DFT results

clean (0001) facet of Co, tricarbonyl(trimethylenemethane)ruthenium adsorbed on a full inhibitor layer of 3-hexyne (bound by hexyne → C6H9* + ½ H2; 3.4 per nm²), less one molecule per cell,, A = 1.47 nm² per cell
functional: transition-state theory on r2SCAN+rVV10
remark: not checked against measurements; the reference layer relaxed to a lower form; with estimated vibrations
E_a(molecular desorption, 250 °C) in the Arrhenius rate law: 0.97 eV
log10 of the pre-exponential factor for molecular desorption in s⁻¹ at 250 °C: 18.4
log10(k_des/s⁻¹) for molecular desorption at 150 °C: 6.8
log10(k_des/s⁻¹) for molecular desorption at 250 °C: 9.0
log10(k_des/s⁻¹) for molecular desorption at 350 °C: 10.5

isolated Ni adatom on graphene
functional: PBEsol
remark: the same calculation in r2SCAN+rVV10 missed its lab check on metal adatoms
E_ads (vs. isolated atom, negative = bound): -2.093 eV

the reaction Ru(CO)2* → Ru(CO)* + CO* on Ru/Si-terminated CsCl-type RuSi(110)
functional: rev-vdW-DF2
Ru-C bond length in the transition state (breaking bond): 2.29 angstrom
abs(ν_imag) at the TS, rigid slab: 100 1/cm
net adsorbate charge at the transition state from Bader analysis: -0.91 e
zero-point energy correction to the forward activation energy: -0.04 eV

isolated neutral Co–Co diatomic system, lowest electronic state found, classical scattering, repulsive part of the potential, vs. center-of-mass energy
functional: scalar-relativistic LDA
remark: not checked against measurements
transport cross section at 100 eV: 2.99 Å²
transport cross section at 300 eV: 1.90 Å²
transport cross section at 1000 eV: 1.04 Å²
transport cross section at 3000 eV: 0.557 Å²

bare RuAl(110), O atom (in C6H15O3Si; bonded to C and Si, and to Ru of the surface) of reacted Si(OEt)4 (split into C6H15O3Si (on Al and Ru) and C2H5O (on Al and Ru)), coverage 1.00 per nm²
functional: PBEsol ΔSCF on r2SCAN+rVV10 geometries
remark: not checked against measurements; other products may be lower
core-level O 1s binding-energy shift (relative to O bonded to C and Si in gaseous Si(OEt)4, after adding the adsorbate-free surface's work function): -0.55 eV

a-In–Ga–Zn–O with cation ratio In:Ga:Zn = 3:1:2, O atom (bonded to 2 In and 2 Zn; 3.76 Å from the defect) at an O vacancy (charge 0; the missing O was bonded to 3 In; nearest metals In at 1.3 Å, In at 1.9 Å, In at 2.6 Å, In at 3.6 Å and Zn at 3.8 Å)
functional: r²SCAN
remark: such values missed their lab check; a learned potential made the glass
¹⁷O quadrupole coupling C_Q (eQV_zz/h): 2.34 MHz
electric field gradient asymmetry parameter: 0.41

amorphous Al2O3 surface bearing 7.2 OH groups per nm², reaction Mo(CO)6 → Mo(CO)5* + CO at a full inhibitor layer of butylphosphonic acid (bound by BuPO3H2 + OH* → PC4H10O3* + H2O; 5.4 per nm²), less one molecule per cell,, 1.11 nm² periodic slab, gas held at 10 Pa
functional: transition-state theory on rev-vdW-DF2//r2SCAN+rVV10
remark: not checked against measurements; from a constrained structure, not a true saddle; one patch of a glass that a learned potential made; the final products' energy is unknown; the reference layer relaxed to a lower form; the slab has a lower form; with estimated vibrations
log10(net TOF / s⁻¹) at 150 °C, without competing reactions: -57.6
log10(net TOF / s⁻¹) at 250 °C, without competing reactions: -46.7
log10(net TOF / s⁻¹) at 350 °C, without competing reactions: -39.2

diamond cubic Si (Fd-3m), Cl on Si's site, net spin 1 μB at charge +2 and 0 μB at charge +1
functional: HSE06
remark: the spin is unsure; may be a broken-symmetry spin state; such energies were too low in their lab check
vertical optical emission energy, conduction band to defect, charge +2 before capture: 0.90 eV
vertical optical ionization energy, electron to the conduction band, initial charge state +1: 1.06 eV
vertical emission energy for radiative hole capture at charge state +1: 0.08 eV
vertical absorption energy for exciting a valence band electron to the defect at charge +2: 0.24 eV

anatase-type TiO2 containing 1 oxygen vacancy and 1 Ti-site Mg for every 12 formula units, most favorable arrangement found, P1 symmetry, no external stress
functional: LDA
remark: not checked against measurements
calculated energy gap: 2.6 eV

the aqueous cleavage of the Si-N bond of SiH(OH)2-NHSiH3 (a cluster model of silicon nitride) by HF2⁻, 3 further explicit waters, etchant at 1 mol/L, associative path
functional: PBE0-D3(BJ)/SMD//B3LYP-D4
remark: this method missed its lab check; the change with temperature is unreliable; ωB97M-V's Si-N barriers are far below those from measured etch rates
lg(k/s⁻¹) per bond from Eyring theory at 80 °C and c(etchant) = 1 mol/L: 3.2

clean (110) facet of Mo, reaction [O]* + Mo(CO)6 → [O]Mo(CO)5* + CO at a full inhibitor layer of CF3COOH (bound by CF3COOH → C2OF3* + O* + ½ H2; 3.9 per nm²), less one molecule per cell,, 1.54 nm² periodic slab, gas held at 10 Pa
functional: transition-state theory on optB88-vdW//r2SCAN+rVV10
remark: not checked against measurements; no saddle was found; the products lie above the transition state; with estimated vibrations
log10(net TOF / s⁻¹) at 150 °C, without competing reactions: -5.5
log10(net TOF / s⁻¹) at 250 °C, without competing reactions: -4.1
log10(net TOF / s⁻¹) at 350 °C, without competing reactions: -3.4

bare, unpassivated (100) TiN, surface Ti atom (bonded to 5 N, and to N of the adsorbate; 0.2 Å above the adsorbate-free surface's top heavy atom) beside intact adsorbed NO, coverage = 0.86/nm2
functional: PBEsol ΔSCF on r2SCAN+rVV10 geometries
remark: its lab check passed, but had no case like this; its calibration, in a metal, may not carry over
Ti 2p3/2 binding energy (referenced to the Fermi level, calibrated to one measured line): 454.59 eV